Calculated properties

Calculations on the reaction Ru(tmm)(CO)3* → Ru(CH2C(CH)CH2)(CO)3* + H* on Ru(10-11) (tmm: trimethylenemethane) with r2SCAN+rVV10//rev-vdW-DF2 (remark: this method puts whole depositions too far uphill) yield a ΔE<sub>rxn</sub> (species adsorbed separately) of -0.79 eV.
With RPBE//rev-vdW-DF2, we obtain for the reaction MoO2I2* → MoOI2* + O* on Mo(110) (remark: this method puts whole depositions too far uphill) a ΔE<sub>rxn</sub> (species adsorbed separately) of -0.33 eV.